r²SCAN gives rhombohedral B4P2AsSb (space group R3m) a mean electron effective mass of 0.31 electron masses.
HSE gives a (010) film of FePd5 (about 11 Å thick, with Pt for the outermost Pd) a spin polarisation near the Fermi level of -41.77 % and a largest spin moment on one atom of 3.823 μB.
rSCAN predicts that Rb2OsO2F4 (space group C2/m) has a mean electron effective mass of 4.88 electron masses.
HSE06+D3(BJ) gives As on the Se site (site 2 of 3) in a sheet of PdSe6I2 (substitution level 1/24) a calculated widest gap near the Fermi level of 1.490 eV, a calculated gap between filled and empty levels of 1.490 eV, a net spin moment of the cell of 1 μB and a largest spin moment on one atom of 0.425 μB.
HSE predicts that a neutral Th vacancy in monoclinic ThCaRb2Se4 (space group P2/m) (32-atom cell, μi = μi(pure element)) (remark: doubtful: it includes the strain energy of another functional's geometry) has a formation energy of 11.09 eV.
GGA-PBEsol gives Ge on the Nb site in monoclinic NbTlOF4 (space group C2) (substitution level 1/4) a net spin moment of the cell of 1 μB and a largest spin moment on one atom of 0.775 μB.
HSE predicts that tetragonal Na4K2RbCsSe4 (space group I4mm) has a mean electron effective mass of 0.26 electron masses.
r2SCAN+SOC gives a neutral B self-interstitial in monoclinic Pt3CaB (space group Pm) (30-atom cell, μi = μi(pure element)) (remark: doubtful: it includes the strain energy of another functional's geometry) a formation energy of 0.43 eV.
GGA-PBEsol predicts that a (100) slab of tetragonal NbTaC2 (space group P4/nmm) (thickness t = 6.3 Å) has a calculated band gap of 0.00 eV.
BLYP gives vanadium on the Mo site in orthorhombic MoIrO5 (space group Amm2) (substitution level 1/4) (remark: doubtful: the average over energy may be far from the value at the Fermi level itself, and can even change the other way) a density of states within about 0.4 eV of the Fermi level of 0.284 states/eV per atom.
MACE-MPA-0 (machine-learned potential) predicts that tetragonal VTiGe (space group P4/nmm) has a lowest optical phonon at the zone centre (negative if imaginary) of 118.6 cm⁻¹.
HSE gives neutral antisite Ge on the Pd sublattice in tetragonal Ni2PdWGe2 (space group P4mm) (cell size N_atoms = 24) a density of states within about 0.4 eV of the Fermi level of 0.362 states/eV per atom.